Computed values

r2SCAN meta-GGA run on La₂Pt₃Ga₄Al (P-4m2) finished: lightness (L*) = 77, CIELAB a* = 2, CIELAB yellow-blue coordinate b* = 3, CIELAB chroma = 3
r2SCAN meta-GGA run on Pt₁₅Zn₄Sb (P4/mmm) finished: average QTAIM charge of Pt = -0.29 e, average QTAIM charge of Zn = 0.81 e, average QTAIM charge of Sb = 1.08 e
r2SCAN meta-GGA run on Li2TmScSe4 (P2/m) (remark: 4f levels left out) finished: theoretical E_g^dir = 1.71 eV
r²SCAN+U run on U₂Np₃O₁₀ (P-1) finished: Np 5f electron count per atom (filled states) = 3.7, mean energy of the filled neptunium 5f states measured from the valence band edge = -1.86 eV, O 2p electron count per atom (filled states) = 4.7, mean energy of the filled oxygen 2p states measured from the valence band edge = -4.19 eV